Computed values

With r²SCAN, we obtain for GeGa2Sb2S7 [P3m1] a harmonic average of the effective mass of holes over crystal directions of 0.628 m_0.
Calculations on tetragonal B2PN [P-4m2] (ε_biax = -2.4% in the (001) plane, all other strains zero) with r²SCAN yield a harmonic average of the effective mass of holes over crystal directions of 0.250 m_0, a strain energy E_s of 19.00 meV atom⁻¹ and a ⟨σ_∥⟩ (tension positive) of -14.88 GPa.